r²SCAN run on LiBaPd2Ge2 (P-3m1) finished: volume-specific absorption cross-section σ_abs/V of a small sphere in H₂O (400–700 nm) = 32 μm²/μm³, volume-specific absorption cross-section σ_abs/V of a small sphere in H₂O (700–1350 nm) = 7.5 μm²/μm³
r²SCAN run on La2TaPt4Ge3 (P-4m2, #115) finished: average volume per atom = 19.8 A^3/atom
r²SCAN run on Na2ReN3 (Cmc21, #36) finished: average partial charge on sodium by Bader partitioning = 0.87 e, average partial charge on rhenium by Bader partitioning = 2.29 e, average partial charge on nitrogen by Bader partitioning = -1.34 e
r²SCAN run on Th8Al4H11 (P-42m, #111) finished: Im ε_inter at ħω = 3 eV = 8.1, Im ε_inter at ħω = 5 eV = 8.3
r2SCAN shifted to the HSE06 gap run on Li3SmBi2S6 (C2/m, #12) finished: static refractive index n(0) = 2.79, high-frequency dielectric constant = 7.80, index of refraction n for 589 nm light = 3.06, zero-frequency electronic birefringence Δn(0) = 0.134, double refraction for 589 nm light = 0.184, Abbe number (νd) = 8.4
r²SCAN run on Zr4AgIn3 (I4/mmm, #139) finished: bulk modulus B0 = 103 GPa
r2SCAN+rVV10 run on Zn2AlSb(OH)12 (P-3) finished: electron mass m* in the basal (ab) plane = 0.43 m₀, conduction-band effective mass along c = 0.70 m₀
r²SCAN run on YScNiRh (F-43m, #216) finished: E_form = -0.63 eV/atom
r²SCAN run on Yb3Ag2Al7 (R-3m) finished: density of electronic states at εF = 0.63 per eV per atom
HSE06 run on Cs4LaCe3S8 (R-3m, #166) finished: calculated energy gap = 2.86 eV
r2SCAN+rVV10 run on Rb2ReOCl5 (I4mm, #107) finished: 4p orbital population per Rb atom (occupied states) = 6.0, centroid of the occupied Rb 4p PDOS (E_VBM = 0) = -10.43 eV, 5d orbital population per Re atom (occupied states) = 4.7, centroid of the occupied Re 5d PDOS (E_VBM = 0) = -4.34 eV, 2p orbital population per O atom (occupied states) = 4.5, centroid of the occupied O 2p PDOS (E_VBM = 0) = -5.74 eV
r²SCAN run on Zr3Ag2 (I4/mmm, #139) finished: bulk resistivity times mean free path along the axis where the product is largest = 28.6 ×10⁻¹⁶ Ω m²